DFT results

GGA-PBE run on CaMg2Bi2, (11-20) film, about 10 Å thick, with As for the outermost Bi finished: valence band maximum below the vacuum level = 3.89 eV
GGA-PBEsol run on ZnSiO3 [C2/m], (001) surface, 11.0 Å film finished: valence band maximum below the vacuum level = 7.65 eV
GGA-PBEsol run on CrNbO4 (100) surface [I-4m2], 7.7 Å thin film finished: valence band maximum below the vacuum level = 4.88 eV
GGA-PBE run on β-Si3N4 (0001) surface, 5.8 Å thin film finished: valence band maximum below the vacuum level = 6.28 eV
r2SCAN meta-GGA run on ordered Ge0.5Si0.5CrSe3 [R3], ultrathin sheet, 2-layer (remark: doubtful) finished: valence band maximum below the vacuum level = 6.02 eV
GGA-PBE run on ordered InSe0.5Te0.375S0.125, ultrathin sheet (remark: doubtful) finished: valence band maximum below the vacuum level = 5.63 eV
HSE06@PBE run on SnSiC2 [P63mc], (10-10) surface, 5.8 Å film finished: valence band maximum below the vacuum level = 5.09 eV
GGA-PBEsol run on CdCl2, V_Cl^0 in a sheet, 36 atoms per supercell (remark: doubtful) finished: valence band maximum below the vacuum level = 5.26 eV